Calculated properties

- (010)-oriented In2Hf2O7 surface (C2/m), 13.5 Å film: PBEsol calculated band gap Eg 2.61 eV
- Ti3MoSi2C6 (C2): PBEsol calculated band gap Eg 0.00 eV